First-principles data

r2SCAN+rVV10 run on bare Ta(110) slab, N atom (bonded to 5 Ta of the surface) of reacted NO (split into N (on Ta) and O (on Ta)), at a coverage of 0.81/nm² (remark: other products may be lower) finished: shortest bond length N-Ta (to the surface) = 2.01 Å, longest bond length N-Ta (to the surface) = 2.41 Å, height above the adsorbate-free surface's top heavy atom = 0.2 Å